Computed values

r2SCAN+rVV10 gives a cobalt substitutional on molybdenum in molybdenite (MoS2) [P6_3/mmc, #194] (1 in every 8 substituted) a unit-cell edge length a of 3.179 Å, a c lattice constant of 12.38 Å, an average nearest-neighbor distance at the 6-coordinate dopant site of 2.353 Å and an atomic volume change ΔΩ/Ω_0 of -0.072 %.
DFT-r2SCAN predicts that Al1 Ti3(10-10) surface [P6_3/mmc, #194] (4.9 Å thick) has a surface energy per unit area of 2.17 J m-2.
DFT-HSE06 predicts that Ba6 N2 P1(010) surface [C2/m, #12] (6.2 Å thick) has a density of states within about 0.2 eV of the Fermi energy of 0.385 states/eV per atom.
HSE12+SOC gives Mo1 Nb3 W2(110) surface [P4mm, #99] (6.8 Å thick) a work function of 4.72 eV.
vdW-DF3-opt1 predicts that Hg1 O2 Zn1(110) surface [I-42d, #122] (7.0 Å thick) has an EA of 5.12 eV.
DFT-HSE06 gives a thin film exposing the (100) face of In8 Se1 (about 11 Å thick, with gallium in place of the outermost indium) a theoretical electronic band gap of 0.00 eV.
DFT-PBEsol predicts that a neutral tantalum interstitial in Ba2 O6 Sc1 Ta1 [Amm2, #38] (30-atom simulation cell, with respect to the elemental phases) has a ΔE_f of 6.06 eV.
BEEF-vdW gives C3 La2 Mo2(010) surface [C2/m, #12] (8.6 Å thick) (remark: doubtful: it includes the strain energy of another functional's geometry) a surface energy per unit area of 1.55 J m-2.
HSEsol predicts that S2 Te1 Zn3 [Imm2, #44] has a theoretical electronic band gap of 1.98 eV.
r2SCAN+SOC predicts that the (010) surface of Y2PdGa2 [C2/m] (8.6 Å film) has a theoretical electronic band gap of 0.00 eV.
rev-vdW-DF2 gives a 2D form of Hf2 S3 Se3 Zr1 [P31m, #157] (3-layer-thick film) (remark: doubtful) a VBM depth below vacuum of 5.92 eV.
MS-B86bl predicts that Au1 In8(100) surface [I4/mmm, #139] (9.8 Å thick) has a work function of 3.71 eV.
DFT-r2SCAN predicts that a neutral interstitial hydrogen atom in Ga1 La1 Pd1 [P-6m2, #187] (36-atom simulation cell) has a density of states within about 0.4 eV of the Fermi energy of 0.692 states/eV per atom.
PBEsol+D3(BJ) gives the (10-11) surface of Bi [P63/mmc] (7.7 Å film) (remark: doubtful: it includes the strain energy of another functional's geometry) a surface energy per unit area of 0.72 J m-2. Experiment gives Bi (phase not stated) a mean surface energy of 0.521 J/m² (512 K, in vacuum or argon).
DFT-PBEsol gives Ag1 Bi2 Pt1 [P-3m1, #164] a density of states within about 0.4 eV of the Fermi energy of 0.386 states/eV per atom.
DFT-HSE06 predicts that Co3 Mo3 Nb1 [P-6m2, #187] has a theoretical electronic band gap of 0.00 eV.